Calculations on gaseous MgPhCl (name: chloro(phenyl)magnesium) with G0W0@ωB97X-D3(BJ)//ωB97X-D3(BJ) (remark: not checked against measurements) yield a BE of occupied level 14 (levels counted from the highest, degeneracies grouped) of 23.9 eV and a BE of occupied level 15 (levels counted from the highest, degeneracies grouped) of 26.1 eV.

With G0W0@ωB97X-D3(BJ)//ωB97X-D3(BJ), we obtain for gaseous SnCl2(OMe2) (name: dichloro(dimethyl ether)tin) (remark: not checked against measurements) a BE of occupied level 14 (levels counted from the highest, degeneracies grouped) of 18.0 eV, a BE of occupied level 15 (levels counted from the highest, degeneracies grouped) of 22.5 eV, a BE of occupied level 16 (levels counted from the highest, degeneracies grouped) of 23.6 eV, a BE of occupied level 17 (levels counted from the highest, degeneracies grouped) of 24.0 eV, a BE of occupied level 18 (levels counted from the highest, degeneracies grouped) of 24.5 eV and a BE of occupied level 19 (levels counted from the highest, degeneracies grouped) of 33.3 eV.

Calculations on gaseous SnCl3(OiPr) (name: trichloro(isopropoxo)tin) with G0W0@ωB97X-D3(BJ)//ωB97X-D3(BJ) (remark: not checked against measurements) yield a BE of occupied level 14 (levels counted from the highest, degeneracies grouped) of 19.8 eV, a BE of occupied level 15 (levels counted from the highest, degeneracies grouped) of 22.9 eV, a BE of occupied level 16 (levels counted from the highest, degeneracies grouped) of 24.9 eV, a BE of occupied level 17 (levels counted from the highest, degeneracies grouped) of 25.2 eV, a BE of occupied level 18 (levels counted from the highest, degeneracies grouped) of 25.9 eV and a BE of occupied level 19 (levels counted from the highest, degeneracies grouped) of 30.8 eV.